DFT results

Crystal	Symmetry	Case	Method	Remark	Result	experimental value
ordered Zr0.5Ti0.5Si0.5Ge0.5	Pmm2	-	DFT-LDA	-	DOS near E_F (about ±0.2 eV) 0.404 states/eV per atom	-
N6 Nb3 Ta2 Ti1	P3m1	+1.6% isotropic strain within the (0001) plane	r²SCAN	-	mean atomic volume 11 Å3/atom	-
Cu1 F6 Li1 V1	P321	-	PBE+U	-	mean atomic volume 11 Å3/atom	-
yttrium orthoaluminate	P63/mmc	cell parameters taken from InAlO3	r²SCAN	-	calculated minimum direct energy gap 5.272 eV	-
tungsten ditelluride	-	two-dimensional crystal	GGA-PBE	-	E_vac − E_VBM 4.6 eV	-
Pt2 Si3	P63/mmc	+0.8% isotropic strain within the (0001) plane	PET-MAD-S 1.6 (machine-learned potential)	-	mean atomic volume 16 Å3/atom	-
ordered Ga0.5Al0.5P	P3m1	-	PET-OMat-S (machine-learned potential)	-	mean atomic volume 21 Å3/atom	-
Al2PAs	P3m1	-	DFT-LDA	without LO-TO splitting	top zone-centre optical mode 464 1/cm	-
Fe6 Ge1 Pt1	P4/mmm	-0.8% [001] uniaxial strain	GGA-PBE	-	average transverse strain 0.355 %	-
In1 N6 Sc5	P2/m	-	GGA-PBE	-	harmonic mean of the directional hole effective masses 0.443 m0	-
FeCl2	P42/mnm	-0.8% biaxial strain in the (001) plane	GGA-PBE	not the ground state	strain component in the direction normal to (001) 0.710 %	-
gadolinia	P6/mmm	-	GGA-PBEsol	-	calculated electronic band gap 1.5 eV	Gd2O3 (Ia-3): band gap 5.6 eV
Hf1 N4 Nb2 W1	Pmm2	+0.5% isotropic strain within the (001) plane	PET-MAD-S 1.6 (machine-learned potential)	-	strain-induced change in total energy 0.906 meV/atom; average in-plane stress (tensile positive) 2.689 GPa	-
Cd1 Co3 O4	R-3c	-	PBE+U	-	highest spin moment of any atom 2.660 Bohr magnetons	-
spinel magnesium cobaltite	-	relaxed from Fd-3m	r²SCAN	-	G_VRH 83.56 GPa; Young's modulus E in the Hill approximation 222.0 GPa; total energy with respect to the Pmmn structure -72.69 meV/atom; ν_VRH 0.328; isotropic aggregate V_P 7.937 km/s	-
VTaO4	Cmc21	-	MACE-MPA-0 (machine-learned potential)	-	mean atomic volume 12 Å3/atom	-
Al1 As1 B1 Sb1	Pmm2	-	GGA-PBEsol	-	density 4.723 g/cm^3; average nearest-neighbor distance 2.286 Å; lattice parameter a 3.781 Å; unit-cell parameter b 3.846 Å; lattice parameter c 5.669 Å; mean B-site bond distance (CN = 4) 2.254 Å	-
Heusler AuCuZn2	Fm-3m	-	r²SCAN+D3(BJ)	-	DOS near E_F (about ±0.2 eV) 0.233 states/eV per atom; mean carrier speed at the Fermi energy 14.23 10⁵ m/s	-
As1 B4 P2 Sb1	Pmm2	-1% [001] uniaxial strain	GGA-PBEsol	-	mean atomic volume 13 Å3/atom	-
ordered Hf0.5Zr0.5O2	R-3m	-	MACE-MPA-0+D3(BJ) (machine-learned potential)	-	E_form -3.6 eV per atom	-
wurtzite lithium chloride	-	-	DFT-LDA	-	lowest zone-center optical phonon frequency (negative if imaginary) 77.20 1/cm	-
Ge6 O8 Si1	P63mc	-	GGA-PBEsol	doubtful	electron effective mass m* 0.60 m0	-
Bi4 Br1 N1 O4	C2/m	-	HSE	-	calculated minimum direct energy gap 1.240 eV	-
rock-salt erbium phosphide	-	-	PET-OMat-S (machine-learned potential)	not the ground state	mean atomic volume 22 Å3/atom	-